When the (10-10) surface of GaPt2Y [No. 194] (11.3 Å film) is calculated with r2SCAN, the surface energy is 1.84 J/m2. When the (10-10) surface of AlY6Te2 [No. 189] (14.2 Å film) is calculated with HISS, the theoretical band gap is 0.00 eV. We ran HSE06 on the (110) surface of MgHf4Zn5 [P4/mmm] (6.9 Å film) and found that its theoretical band gap is 0.00 eV. When In4Pd5Hf [No. 123] is calculated with HSE06 (remark: doubtful: it includes the strain energy of another functional's geometry), the heat of formation is -0.75 eV per atom. We ran HSE06 on Al9CuAgPt [No. 99] and found that its density of states N(E) averaged over approximately EF ± 0.4 eV is 0.258 states/eV per atom. We ran PBEsol on Al2Cu3Y2 [No. 12] and found that its heat of formation is -0.35 eV per atom. When Pd3Fe [No. 194] is calculated with PBEsol, the unit-cell parameter a is 5.438 Å and the cell length c is 4.376 Å. When a nickel atom occupying a manganese lattice site in manganese aluminum [No. 123] (12.5% Ni) is calculated with PBEsol+DMFT, the largest persistent d-electron local moment in the paramagnet is 2.524 μB and the largest instantaneous d-shell magnetic moment is 2.906 μB. We ran r2SCAN on neutral antisite manganese on the nickel sublattice (next to 4 Fe, 4 Mn, 2 Ni and 2 Pd) in Ni5PdFe4Mn2 [No. 10] (24-atom cell) (remark: doubtful: it relaxed to a cell whose proportions differ from the given one's by over 8%) and found that its density of states N(E) averaged over approximately EF ± 0.4 eV is 0.628 states/eV per atom, its spin polarization P close to the Fermi level is -54.17 %, its total spin moment ms of the cell is 50.67 μB and its maximum spin magnetic moment on a single atom is 3.772 μB. When Mg2AgAuIn2Te6 [P1] is calculated with AK13, the electron band mass is 0.21 m_0. We ran SevenNet-l3i5 (machine-learned potential) on neutral antisite selenium on the tellurium sublattice (site 1 of 3) in Al2HgSeTe3 [No. 1] (35-atom cell, from the pure elements) and found that its energy of formation is -0.48 eV. When Ge substituting for O (1-fold site) in tetragonal PbTiO3 [P4mm] (1 in 18) is calculated with LDA, the total spin moment ms of the cell is 1.998 μB and the maximum spin magnetic moment on a single atom is 1.072 μB. When a bismuth atom occupying an antimony lattice site (site 1 of 3) in LiSb3O4Cl2 [No. 38] (1 in 9) is calculated with r2SCAN, the unit-cell parameter a is 5.328 Å, the unit-cell edge length b is 5.322 Å, the cell length c is 11.86 Å, the average distance from the dopant site to its 4 nearest neighbors is 2.341 Å and the change in average atomic volume is 1.693 %. We ran r2SCAN+D3(BJ) on the (11-20) surface of LaRbSe2 [No. 166] (13.2 Å film) and found that its electron affinity (EA) is 2.06 eV. When a tungsten atom occupying a scandium lattice site in Pt9Sc2Y [No. 123] (1 in 4) is calculated with BEEF-vdW (remark: doubtful: it includes the strain energy of another functional's geometry), the substitution energy E_sub is 2.87 eV. When stannite copper cadmium germanium selenide is calculated with PBEsol, the theoretical energy separation between the highest filled and lowest empty states is 0.000 eV. When Cu3NiCo3 [No. 44] is calculated with EAM (force field) (remark: without LO-TO splitting), the top zone-centre optical mode is 302 cm^-1. We ran r2SCAN on Al2BiSbO8 [Cmmm] and found that its unit-cell parameter a is 6.376 Å, its unit-cell edge length b is 6.483 Å, its cell length c is 6.193 Å, its density is 6.652 g/cm^3, its mean distance to the closest neighbouring atom is 1.934 Å and its smallest interatomic separation is 1.900 Å. We ran r2SCAN on the (100) surface of InPt2Y2 [No. 127] (3.8 Å film) and found that its mean distance to the closest neighbouring atom is 2.654 Å, its height difference between the highest and lowest nuclei in the film is 2.872 Å and its smallest interatomic separation is 2.611 Å. When a (100) film of Pt2ZnGa2 (about 14 Å thick (on the ordered crystal's own axes), with Sn for the outermost Ga) is calculated with HISS, the WF is 4.98 eV. When the (010) surface of MgZn2O3 [Cc] (9.6 Å film) is calculated with r2SCAN, the ionisation energy is 5.74 eV. We ran r2SCAN on Al substituting for Sc in rock-salt ScSe [Fm-3m] (1 in 16) and found that its unit-cell parameter a is 5.472 Å, its average distance from the dopant site to its 6 nearest neighbors is 2.665 Å and its change in average atomic volume is 0.122 %. We ran TASK on the (001) surface of CuAu2 [No. 139] (22.9 Å film) (remark: doubtful) and found that its density of states N(E) averaged over approximately EF ± 0.2 eV is 0.229 states/eV per atom. When neutral antisite selenium on the tellurium sublattice (site 3 of 3) in Zn3MgSeTe3 [No. 160] (32-atom cell, from the pure elements) is calculated with r2SCAN, the energy of formation is -0.46 eV. When Te substituting for Sb (site 4 of 6) in In5Al3Sb8 [Amm2] (1 in 16) is calculated with mBEEF, the theoretical max. energy gap near EF is 0.378 eV and the theoretical energy separation between the highest filled and lowest empty states is 0.000 eV. When the (110) surface of Fe3Ta2La [No. 123] (10.7 Å film) is calculated with r2SCAN, the WF is 3.47 eV. We ran LDA on the (10-10) surface of Sc2MgN [No. 194] (11.1 Å film) and found that its WF is 3.11 eV. When Rb3LaCl6 [R-3] is calculated with HISS, the theoretical max. energy gap near EF is 7.124 eV and the theoretical energy separation between the highest filled and lowest empty states is 7.124 eV. When Pt2HfSe4Te2 [No. 1] is calculated with LDA, the density of states N(E) averaged over approximately EF ± 0.4 eV is 0.309 states/eV per atom. We ran HSE06 on the (11-20) surface of AlAuV4C2 [No. 187] (5.8 Å film) (remark: doubtful: it includes the strain energy of another functional's geometry) and found that its surface energy is 2.79 J/m2. When a neutral vacant barium site in Sn2Zn2CaBa [No. 164] (24-atom cell, from the pure elements) is calculated with r2SCAN+SOC, the energy of formation is 3.42 eV. When SnNi4Pd4Ge3 [No. 42] is calculated with r2SCAN, the density of states N(E) averaged over approximately EF ± 0.4 eV is 0.248 states/eV per atom and the alloy formation enthalpy from the P21/m parent compounds PdNiSn and PdNiGe is 22.98 meV per atom.